{"formula": "SrCu3Ge2", "sg": "C2/m", "case": "(110) surface, 11.6 Å film", "xc": "HSE06", "remark": "doubtful: it includes the strain energy of another functional's geometry", "surface energy [J/m2]": 1.0}
{"formula": "Ni5Ge", "sg": "Cmmm, No. 65", "case": "(010) face, slab thickness = 20.7 Å", "xc": "HSE06", "remark": "doubtful: it includes the strain energy of another functional's geometry", "surface energy [J/m2]": 2.0}
{"formula": "half-Heusler HfPtPb", "sg": "F-43m", "case": "(110) surface, 11.3 Å film", "xc": "LDA", "remark": "doubtful: it includes the strain energy of another functional's geometry", "surface energy [J/m2]": 1.8}
{"formula": "BiPbK", "sg": "P6_3mc, No. 186", "case": "(10-10) face, slab thickness = 12.1 Å", "xc": "SevenNet-l3i5 (machine-learned potential)", "surface energy [J/m2]": 0.3}
{"formula": "ZrVCN", "sg": "R-3m, No. 166", "case": "(11-20) face, slab thickness = 6.2 Å", "xc": "r2SCAN", "surface energy [J/m2]": 2.5}
{"formula": "Zn3Hg2Se2Te3", "sg": "R3m, No. 160", "case": "(11-20) face, slab thickness = 8.6 Å", "xc": "BEEF-vdW", "remark": "doubtful: it includes the strain energy of another functional's geometry", "surface energy [J/m2]": 0.2}
{"formula": "Pd2Pt8Rh", "sg": "C2/m, No. 12", "case": "(001) face, slab thickness = 5.9 Å", "xc": "HSE06", "remark": "doubtful: it includes the strain energy of another functional's geometry", "surface energy [J/m2]": 1.8}
{"formula": "titanium monosilicide", "sg": "Cmcm, No. 63", "case": "(010) face, slab thickness = 9.3 Å", "xc": "HSE06", "remark": "doubtful: it includes the strain energy of another functional's geometry", "surface energy [J/m2]": 2.0}